Computed values

At the r2SCAN level, monoclinic Ca2C2At (No. 15) shows a 3d-projected local density of states at the Fermi level per eV per calcium atom of 0.79, a 2p-projected local density of states at the Fermi level per eV per carbon atom of 0.47 and a 6p-projected local density of states at the Fermi level per eV per astatine atom of 0.040.
At the r2SCAN level, tetragonal AlZn3Pd4Sr2 (No. 115) shows a formation energy from the elements of -0.63 eV atom⁻¹.